Simulation summary

- CoVO4 in Cmcm: SevenNet-0 (machine-learned potential) mean atomic volume 11.2 Å³ per atom
- Ag8Cu in P-31m, #162: MEAM (force field) mean atomic volume 16.3 Å³ per atom